Bi2Mg2Sr (No. 164) by WC -> calculated band gap 0.53 eV
Mo2S3Te (No. 156) by B3LYP -> calculated band gap 1.09 eV
perovskite CdCsF3 by PBE -> calculated band gap 3.36 eV
InAl2BP4 (P3m1) by HSE06@PBE -> calculated band gap 0.89 eV
CdAs2O6 (No. 162), (0001)-plane biaxial strain: +1% by PBEsol -> calculated band gap 1.96 eV
BiZrBaNaO6 (No. 216), (001)-plane biaxial strain: -2.4% by HSE06@PBE -> calculated band gap 3.22 eV
Ni2SSe (P-6m2), at 4.5 GPa by PBE -> calculated band gap 0.00 eV
InGa2AsSb2 (No. 156) by revPBE -> calculated band gap 0.00 eV